DFT results

tetragonal tungsten disilicide [I4/mmm], free-standing 0.68 nm thick (110) film, 3 atomic layers, with 5.6 Cl atoms/nm² adsorbed in an ordered layer on the top face by r²SCAN (remark: magnetic here, unlike the bulk, perhaps spuriously) -> Cl height above the topmost atom of the film 2.35 Å, closest contact distance from adsorbed chlorine to any tungsten atom 2.35 Å